DFT results

When the reaction O-H* + SiMe3(OMe) → O-SiMe3* + MeOH (SiMe3(OMe) = methoxytrimethylsilane) on amorphous SiO$_2$ with 4.1×10¹⁴ OH/cm² (1.45 nm² supercell, gas pressure 10 Pa) is calculated with transition-state theory on ωB97M-V//r2SCAN+rVV10 (remark: r2SCAN+rVV10 missed its lab check on sticking probabilities; one patch of a glass that a learned potential made; the slab has a lower form), the log₁₀ of the net reaction rate per surface site (s⁻¹) at 150 °C, side reactions ignored is -8.4, the log₁₀ of the net reaction rate per surface site (s⁻¹) at 250 °C, side reactions ignored is -7.3, the log₁₀ of the net reaction rate per surface site (s⁻¹) at 350 °C, side reactions ignored is -6.5 and the log₁₀ of the net reaction rate per surface site (s⁻¹) at 450 °C, side reactions ignored is -5.9.

When the reaction O-H* + Hf(NMe2)4 → O-Hf(NMe2)3* + HNMe2 (Hf(NMe2)4 = tetrakis(dimethylamido)hafnium) at a full inhibitor layer of aniline (bound by aniline + OH* → C6H6N* + H2O; 4.2 per nm²), less one molecule per cell, on amorphous HfO$_2$ with 6.7×10¹⁴ OH/cm² (1.19 nm² supercell, gas pressure 10 Pa) is calculated with transition-state theory on r2SCAN+rVV10 (remark: not checked against measurements; a surface atom is drawn up, over an unknown barrier; an unconfirmed saddle; one patch of a glass that a learned potential made; with estimated vibrations), the log₁₀ of the net reaction rate per surface site (s⁻¹) at 150 °C, side reactions ignored is -10.1, the log₁₀ of the net reaction rate per surface site (s⁻¹) at 250 °C, side reactions ignored is -9.3 and the log₁₀ of the net reaction rate per surface site (s⁻¹) at 350 °C, side reactions ignored is -8.8.

When the reaction MoOCl4 → MoOCl3* + Cl* at a full inhibitor layer of butanethiol (bound by BuSH → C4H9* + S* + ½ H2; 2.7 per nm²) on bare W(110) (1.48 nm² cell, gas at 10 Pa) is calculated with transition-state theory on r2SCAN+rVV10 (remark: not checked against measurements; an unconfirmed saddle; the inhibitors move aside, over an unknown barrier; with estimated vibrations), the log₁₀ of the net reaction rate per surface site (s⁻¹) at 250 °C, side reactions ignored is 4.2, the log₁₀ of the net reaction rate per surface site (s⁻¹) at 400 °C, side reactions ignored is 4.1 and the log₁₀ of the net reaction rate per surface site (s⁻¹) at 550 °C, side reactions ignored is 3.7.

We ran transition-state theory on HSE06-D3(BJ)//r2SCAN+rVV10 on the reaction [C4H8O]* + Mo(CO)6 → [C4H8O]Mo(CO)5* + CO at a full inhibitor layer of butanal (bound by butanal → C4H8O*; 0.9 per nm²) on amorphous Si3N4 with 4.3 NH2 and 4.3 NH per nm² (1.16 nm² cell, gas at 10 Pa) (remark: not checked against measurements; a higher saddle may lie on the way; from a constrained structure, not a true saddle; its edge-sharing tetrahedra may be unusually reactive; one patch of a glass that a learned potential made; the separated products may be too high; the slab has a lower form; with estimated vibrations) and found that its log₁₀ of the net reaction rate per surface site (s⁻¹) at 150 °C, side reactions ignored is -24.6, its log₁₀ of the net reaction rate per surface site (s⁻¹) at 250 °C, side reactions ignored is -19.9 and its log₁₀ of the net reaction rate per surface site (s⁻¹) at 350 °C, side reactions ignored is -16.8.

We ran transition-state theory on rev-vdW-DF2//r2SCAN+rVV10 on the reaction Ru(EtCp)(NC4H4) → C11H12NRu* + H* (by C-H scission; Ru(EtCp)(NC4H4) = (ethylcyclopentadienyl)(pyrrolyl)ruthenium) at a full inhibitor layer of bis(dimethylamino)dimethylsilane (bound by SiMe2(NMe2)2 → SiC6H17N2* + ½ H2; 1.9 per nm²) on pristine Ru(0001) (1.57 nm² supercell, gas pressure 10 Pa) (remark: not checked against measurements; an unconfirmed saddle; assumes that the H is carried off; with estimated vibrations) and found that its log₁₀ of the net reaction rate per surface site (s⁻¹) at 150 °C, side reactions ignored is -10.1, its log₁₀ of the net reaction rate per surface site (s⁻¹) at 250 °C, side reactions ignored is -8.5 and its log₁₀ of the net reaction rate per surface site (s⁻¹) at 350 °C, side reactions ignored is -7.3.

When the reaction [C4H7O2]* + MoO2Cl2 → Cl* + [C4H7O2]MoO2Cl* at a full inhibitor layer of butanoic acid (bound by nPrCOOH + OH* → C4H7O2* + H2O; 4.5 per nm²) on amorphous Al$_2$O$_3$ with 7.2×10¹⁴ OH/cm² (1.11 nm² supercell, gas pressure 10 Pa) is calculated with transition-state theory on HSE06-D3(BJ)//r2SCAN+rVV10 (remark: not checked against measurements; an unconfirmed saddle; in the adsorbed product the ligand only bridges to the surface; one patch of a glass that a learned potential made; the product can fall back, so it assumes a further step that takes 1 s; the slab has a lower form; with estimated vibrations), the log₁₀ of the net reaction rate per surface site (s⁻¹) at 250 °C, side reactions ignored is -18.5, the log₁₀ of the net reaction rate per surface site (s⁻¹) at 400 °C, side reactions ignored is -17.4 and the log₁₀ of the net reaction rate per surface site (s⁻¹) at 550 °C, side reactions ignored is -16.6.